{"compound": "OH-terminated m-HfO2(-111) (terminal OH: 2.3 nm⁻², bridging OH: 2.3 nm⁻²)", "system": "surface O atom (bonded to 2 Hf, and to C of the adsorbate; 0.8 Å below the adsorbate-free surface's top heavy atom) beside intact adsorbed CF3COOH, adsorption density 0.76 nm⁻²", "method": "r2SCAN ΔSCF on r2SCAN+rVV10 geometries", "remark": "its lab check passed, but had no case like this; at best metastable, as a reacted form is lower; a bond of the surface opens", "BE(O 1s) relative to E_vac of the surface prior to adsorption (single-line experimental calibration) [eV]": 536.79, "binding energy offset of the oxygen 1s photoemission peak from the substrate's own peak [eV]": 1.59, "O 1s core-level shift excluding final-state screening, relative to the same line of the substrate [eV]": 0.97, "final-state (screening) contribution to the O 1s binding energy shift from the substrate line [eV]": 0.62}
{"compound": "diamond cubic Si", "space_group": "Fd-3m", "system": "Ni on Si's site, charge -1, spin 1/2, about Cs symmetry, nucleus: Si with 1 Ni at 2.23 Å and 3 Si at 2.31 to 2.40 Å, 2.23 Å from the atom with the most spin", "method": "DD-PBE0 on HSE06 geometries", "remark": "not the lowest state that a search found; the ground state is unsure", "spin-up minus spin-down electron count in the atom's Voronoi cell [electrons]": 0.004}
{"compound": "second intermediate in the aqueous cleavage of the Si-Si bond of SiH2(OH)-SiF3 (a cluster model of silicon) by HF", "system": "3 further explicit waters, etchant at 1 mol/L, associative path; at this point: with the bond broken and a new group on the center", "method": "B3LYP-D4/C-PCM", "length of the Si–Si bond to the leaving group [Å]": 4.788, "silicon–fluorine distance in the new bond [Å]": 1.623, "∠(new bond, bond to LG) [degrees]": 80}
{"compound": "amorphous In-Ga-Zn oxide (In:Ga:Zn = 5:1:3)", "system": "O atom (bonded to 1 In, 1 Ga and 2 Zn; 2.67 Å from the defect) at interstitial H (charge -1; as a hydroxyl; nearest metals Ga at 2.4 Å, In at 2.4 Å, In at 2.7 Å, Ga at 2.9 Å and In at 2.9 Å)", "method": "LAK on r2SCAN geometries", "remark": "such values missed their lab check; a learned potential made the glass; the structure isn't a minimum in HSE06; metals trap two of the electrons, and in HSE06 such forms are almost never as stable as charge +1; includes a lasting rearrangement of the glass", "¹⁷O quadrupolar coupling constant C_Q [MHz]": 2.91}
{"compound": "SiC", "space_group": "P6_3mc", "system": "C interstitial at the C-core 90° basal Shockley partial dislocation, 4H polytype, Burgers vector 1/3⟨1-100⟩, line along ⟨11-20⟩, glide plane (0001), core structure: glide set, with the double-period reconstruction, one defect per 12.3 Å of line", "method": "r2SCAN meta-GGA", "remark": "this method missed its lab check in Si", "dislocation binding energy for a Fermi level 0.48 eV above the valence band maximum, positive if attractive [eV]": 4.62, "dislocation binding energy for a Fermi level 2.4 eV above the valence band maximum, positive if attractive [eV]": 5.86}
{"compound": "gas-phase reaction Si(NMe2)2(OiPr)2 → Si(NMe2)(OiPr)2 + NMe2", "method": "a collision-limit estimate on PBE0-D3(BJ)", "remark": "not checked against measurements", "log10 k_∞ (s⁻¹), upper bound, 200 °C": -24.0, "log10 k_∞ (s⁻¹), upper bound, 300 °C": -16.2, "log10 k_∞ (s⁻¹), upper bound, 400 °C": -10.7}
{"compound": "vitreous Si2N2O", "system": "reaction Si-N + H2 → Si-H + H-N of one molecule with one Si-N bond, one representative scissile bond of 1.75 Å making angles of 119° and 132° at N, first shells: 1 O and 3 N around the attacked Si, 3 Si around the leaving N", "method": "r2SCAN+rVV10", "remark": "barely checked against measurements; a learned potential made the glass; other bonds change too; probably about 0.2 eV too low, to judge by coupled cluster on molecules; the highest of 2 saddles", "E(TS) − E(free molecule) − E(empty glass) [eV]": 2.89, "energy barrier relative to the most stable pre-reaction complex at the bond [eV]": 2.45}
{"compound": "the aqueous cleavage of the Si-Si bond of SiF-Si at a corner of a ten-atom cage cut from silicon and capped with H, as on a (111) face (a cluster model of silicon) by HF", "system": "3 further explicit waters, etchant at 1 mol/L, associative path", "method": "ωB97M-V/C-PCM//B3LYP-D4", "remark": "this method missed its lab check; the change with temperature is unreliable; a lower path may exist", "base-10 logarithm of the per-bond Eyring rate in s⁻¹ at 80 °C and an etchant concentration of 1 mol L⁻¹": -6.0}
{"compound": "Te–Hg pair (neutral atoms, isolated)", "system": "lowest state found, φ defined by V(r) = (Z_1Z_2e²/4πε_0r)φ(r)", "method": "scalar-relativistic r2SCAN", "remark": "not checked against measurements", "interatomic screening function at 2.6 Å separation": -1.14e-05}
{"compound": "Cl at an interstitial site in amorphous In-Ga oxide (In:Ga = 2:1 at. ratio)", "system": "charge -1, as a chloride ion, with Cl bonded to In at 2.54 Å, In at 2.66 Å, In at 2.68 Å", "method": "r2SCAN meta-GGA", "remark": "a learned potential made the glass", "highest harmonic wavenumber of the defect with the host atoms frozen [cm⁻¹]": 294, "net Bader charge of that chlorine atom [e]": -0.65}
{"compound": "additional C atom in a-Ti42Si8N50", "system": "averaged over supercells, no ZPE correction", "method": "r2SCAN meta-GGA", "remark": "not checked against measurements; a site's energy may be too low, if the glass itself settled; a learned potential made the glass", "solution energy at the most stable site (per atom, from diamond) [eV]": -0.50}
{"compound": "the aqueous conversion of [BOF(OH)2]²⁻ (tetrahedral, singlet) to [BO2F]²⁻ (trigonal planar, singlet)", "system": "balanced by liquid water", "method": "ωB97M-V/SMD//B3LYP-D4 with no outer waters", "remark": "not checked against measurements", "standard free energy change ΔG° at 25 °C [kJ mol⁻¹]": 1.6}
{"compound": "(CH3)2NNH2 adsorbed on N/Ti-terminated TiN(100)", "method": "rev-vdW-DF2", "nearest-neighbour N_ads–Ti_surf distance [Å]": 2.47, "intra-adsorbate C–N bond length [Å]": 1.47, "N–N bond length in the adsorbate [Å]": 1.46}
{"compound": "amorphous SiO2 film surface with an areal OH density of 4.1/nm²", "system": "reaction Ru(PhEt)(Et-chd) → Ru(PhEt)* + Et-chd (Ru(PhEt)(Et-chd) = (1-ethyl-1,4-cyclohexadiene)(ethylbenzene)ruthenium) at a full inhibitor layer of acetic acid (bound by AcOH + OH* → C2H3O2* + H2O; 3.4 per nm²), less one molecule per cell,, lateral cell area: 1.45 nm²", "method": "HSE06-D3(BJ)//r2SCAN+rVV10", "remark": "not checked against measurements; crowded by its periodic images; from a constrained structure, not a true saddle; one patch of a glass that a learned potential made; the constraint may raise the top; the slab has a lower form; the true top may be higher", "activation energy from the adsorbed state [eV]": 2.76}
{"compound": "amorphous InGaZnO4 (cooled at 270 K/ps)", "system": "In atom (bonded to 6 O; 3.50 Å from the defect) at an O vacancy (charge 0; the missing O was bonded to 1 In, 2 Ga and 1 Zn; nearest metals Ga at 1.5 Å, Zn at 1.7 Å, Ga at 2.4 Å, In at 2.5 Å and In at 3.5 Å)", "method": "HSE06 on r2SCAN geometries", "remark": "such values missed their lab check, which had only other elements; a learned potential made the glass", "quadrupole coupling constant C_Q of ¹¹⁵In [MHz]": 147}
{"compound": "O/ε-TaN(10-11) (atomic adlayer, N-terminated substrate)", "system": "simulation cell of 1.12 nm² in the surface plane", "method": "optB88-vdW//rev-vdW-DF2", "remark": "not checked against measurements; the surface itself rearranges; lies above a mixture of thinner and denser layers in rev-vdW-DF2", "integral formation energy per adsorbate at 14.3 nm⁻², referred to gaseous O2 [eV]": -3.19}